| Compound | Symmetry | Theory | Result |
|---|---|---|---|
| Mg2ZrSn | P4/mmm | DFT (r2SCAN) | ρλ figure of merit along the worst transport axis 24.8 ×10⁻¹⁶ Ω m² |
| Sc5Pt intermetallic | C2/m, No. 12 | DFT (r2SCAN) | ρλ figure of merit along the worst transport axis 28.6 ×10⁻¹⁶ Ω m²; current spin polarization -10 % |
| Pt12AgGa3 intermetallic | P4/mmm, No. 123 | DFT (r2SCAN) | ρλ figure of merit along the worst transport axis 15.0 ×10⁻¹⁶ Ω m² |
| CaLaCu2Si2 (calcium lanthanum copper silicide) | P-3m1, No. 164 | DFT (r2SCAN) | ρλ figure of merit along the worst transport axis 153 ×10⁻¹⁶ Ω m² |